Calculated properties

[PBE0] trigonal BaMg₂Bi₂ (P3̄m1, trigonal), (0001) in-plane biaxial strain of -1.5%: calculated Eg = 1.66 eV